Simulation summary

When LuRuIrGa2 (I-4m2, no. 119) is calculated with PET-OMat-S (machine-learned potential), the wavenumber of the lowest-lying optical phonon at the Brillouin zone centre (negative if imaginary) is 45.66 cm^-1.
When Nb2Co3NiSi4 (C222, no. 21) is calculated with vdW-DF-C09 (remark: doubtful: it includes the strain energy of another functional's geometry), the formation energy is -0.6 eV/atom.
When Cd2SnSiAs4 (I-42m) (+3.6% uniaxial strain along [100], other dimensions held) is calculated with BEEF-vdW, the mean density of states in a window of roughly ±0.2 eV centred on EF is 0.176 states/eV per atom, the strain energy per atom is 6.666 meV atom⁻¹ and the uniaxial tensile stress (negative in compression) is 2.245 GPa.
When Ga7PAs6 (I-4m2, no. 119) (on the lattice of Ga7PSb6) is calculated with HSE06, the calculated Eg is 0.0 eV.